DFT results

- rhombohedral ScGe3O6H3 (R3m, #160): DFT-r2SCAN cell volume per atom 14.1 Å3/atom
- rhombohedral MnCa2I6 (R-3, #148): r2SCAN+rVV10 E_form -1.76 eV/atom
- monoclinic Ti2AgLi3Cs4Te8 (C2, #5), (001) biaxial strain, ε = -2%: DFT-HSE06 calculated Eg (direct) 2.216 eV
- monoclinic C12H8AuN5O3 (C2, #5), (001) biaxial strain, ε = +1.5%: rVV10 strain energy per atom 0.559 meV per atom, average in-plane stress (tensile positive) 0.507 GPa
- triclinic C32H22Br2O2 (P-1, #2): SCAN average electron effective mass 3.07 m_0
- tetragonal potassium pentachlorooxomolybdate(V) (I4mm, #107), ε_[100] = -1%, uniaxial: WC largest atomic spin magnetic moment 0.820 μB
- orthorhombic Pd2AgY3Si2Ge (Amm2, #38), ε_[100] = +1%, uniaxial: DFT-PBEsol density of states within about 0.2 eV of the Fermi energy 0.581 states/eV per atom, strain energy per atom 0.581 meV per atom, σ_uniaxial (tensile > 0) 0.920 GPa
- tetragonal Pb2In6Ba (P4/mmm, #123): DFT (LDA) cell volume per atom 28.5 Å3/atom
- Ag4Cd2SiGeS8 (Pm), -1% biaxial strain in the (001) plane: DFT-HSE06 cell volume per atom 22.7 Å3/atom
- trigonal ZnHgPbSe3 (P3m1, #156): PET-OMat-S (machine-learned potential) cell volume per atom 31.1 Å3/atom
- tetragonal calcium metastannate (P4/mbm, #127): mBJ median energy of optical transitions 10.59 eV
- MgTa2Pt4Zn (R-3m): DFT-r2SCAN cell volume per atom 16.0 Å3/atom
- rhombohedral Sn2Mn3Se2 (R-3m, #166), without spin polarization: DFT-PBEsol density of states within about 0.4 eV of the Fermi energy 1.643 states/eV per atom, energy relative to the FM-initialized state 413.0 meV per Mn atom
- tetragonal Pd3PtFe4 (P4/mmm, #123): EAM (force field) elastic stiffness constant C44 86.71 GPa, Hill-averaged Poisson ratio 0.360, aggregate compressional wave velocity VP 4.710 km s⁻¹, transverse wave speed cT in a polycrystalline solid 2.202 km s⁻¹, elastic Debye temperature θD 312.2 K
- trigonal In5AlP6 (P31m, #157): PET-MAD-S 1.6 (machine-learned potential) E_form -0.42 eV/atom
- monoclinic ordered Ba0.5Ca0.5N2 (C2, #5): DFT-r2SCAN shortest Ba–neighbor distance in the first coordination shell 2.600 Å, maximum distance from Ba to its first-shell neighbors 3.001 Å
- tetragonal RuUSb2 (P4/nmm, #129): DFT (LDA) cell volume per atom 20.6 Å3/atom
- hexagonal Co6NiGe (P-6m2, #187), (0001) biaxial strain, ε = +1.5%: DFT-HSE06 density of states within about 0.2 eV of the Fermi energy 0.218 states/eV per atom, spin polarization ratio near the Fermi energy -26.16 %, largest atomic spin magnetic moment 2.038 μB
- rhombohedral Pb2HgBa4 (R-3m, #166): AM05 (remark: doubtful: it includes the strain energy of another functional's geometry) E_form -0.55 eV/atom
- trigonal Ag3Pt4Ir (P3m1, #156), +1.5% (0001) biaxial strain, out-of-plane dimension fixed: DFT-PBEsol (remark: doubtful) magnetization M 0.04 μB per atom
- rhombohedral ZnSnSi2O6 (R3, #146): TM reciprocal of the direction-averaged inverse hole effective mass 0.957 m_0
- tetragonal CdLi5Y4La2 (I4/mmm, #139): DFT-r2SCAN ρ 3.967 g cm⁻³, nearest-neighbor distance averaged over all atoms 3.262 Å, lattice parameter along the a axis 5.290 Å, lattice parameter c 23.35 Å, ⟨dNN⟩ (Cd site, 8-fold coordination) 3.229 Å
- HfPdAu6 (C2/m), C2/m order with 50% unlike pairs: DFT-r2SCAN lattice parameter along the a axis 9.111 Å, b-axis length 4.122 Å, lattice parameter c 8.429 Å, ρ 17.47 g cm⁻³, nearest-neighbor distance averaged over all atoms 2.867 Å
- orthorhombic SeOH2 (Pca21, #29), under 6 GPa pressure: HSE06+D3 average electron effective mass 0.35 m_0
- tetragonal Al6Ni4RhIr (I4mm, #107): DFT-r2SCAN E_form -0.79 eV/atom
- rhombohedral V3TiTe8 (R-3m, #166), parallel spin alignment: rVV10 magnetization M 0.33 μB per atom
- trigonal CrAg2O2 (P-3m1, #164), ++− spin pattern: DFT-r2SCAN density of states within about 0.4 eV of the Fermi energy 0.493 states/eV per atom, spin polarization ratio near the Fermi energy 20.61 %, largest atomic spin magnetic moment 2.716 μB
- monoclinic Zr3Te2Se (C2/m, #12): BEEF-vdW E_form -0.95 eV/atom
- rhombohedral Ni4Co (R-3m, #166): r2SCAN-L density of states within about 0.2 eV of the Fermi energy 1.228 states/eV per atom, spin polarization ratio near the Fermi energy -75.10 %, largest atomic spin magnetic moment 1.729 μB
- rhombohedral ZrCoO3 (R-3, #148): rigid-ion Morse (force field) frequency of the lowest Γ-point optical mode (negative values denote imaginary frequencies) 136.3 1/cm
- trigonal GaNiKF6 (P312, #149): DFT-PBEsol E_form -2.39 eV/atom
- cubic SnPtY (F-43m, #216): DFT (LDA) frequency of the lowest Γ-point optical mode (negative values denote imaginary frequencies) 115.3 1/cm